Crystal	Symmetry	Functional	Remark	E<sub>form</sub> [eV atom⁻¹]
Sc5In3	I4/mmm	GGA-PBEsol	-	-0.39
PbRhF6	R-3m	SevenNet-0 (machine-learned potential)	-	-1.81
Ta<sub>4</sub>AlSn	I422	vdW-DF3-opt2	doubtful: it includes the strain energy of another functional's geometry	0.08
Cd<sub>2</sub>Be<sub>3</sub>Te<sub>5</sub>	I-4m2	PET-OMat-S (machine-learned potential)	-	-0.36
BaSrSn<sub>2</sub>Cl<sub>12</sub>	R-3m	SevenNet-0 (machine-learned potential)	-	-1.59
Tl<sub>4</sub>SiGeS<sub>10</sub>	P1	PET-OMat-S (machine-learned potential)	-	-0.19
BaPbTi<sub>2</sub>O<sub>6</sub>	Pmm2	SevenNet-l3i5 (machine-learned potential)	doubtful: it relaxed to a cell whose proportions differ from the given one's by over 8%	-2.70
ZnGa<sub>2</sub>Po<sub>4</sub>	Ama2	SOGGA	doubtful: it includes the strain energy of another functional's geometry	-0.09
VGe2	P6222	r²SCAN	-	-0.13
VIrCoGa	F-43m	HSE	doubtful: it includes the strain energy of another functional's geometry	-0.69
ordered Sr<sub>0.5</sub>Ca<sub>0.5</sub>F<sub>2</sub>	Cmcm	r²SCAN	-	-4.08
Mg<sub>2</sub>HgCdTe<sub>4</sub>	P3m1	rSCAN	doubtful: it includes the strain energy of another functional's geometry	-0.72
Sb<sub>2</sub>NaTe<sub>4</sub>	P3m1	r²SCAN+rVV10	-	-0.13
Ti<sub>4</sub>Ni<sub>2</sub>Si<sub>3</sub>Ge	Amm2	WC	doubtful: it includes the strain energy of another functional's geometry	-0.74
Ag<sub>2</sub>TlInS<sub>4</sub>	I-4	GGA-PBEsol	-	-0.29
V<sub>3</sub>Re<sub>3</sub>Sb<sub>2</sub>	R32	SevenNet-l3i5 (machine-learned potential)	-	0.05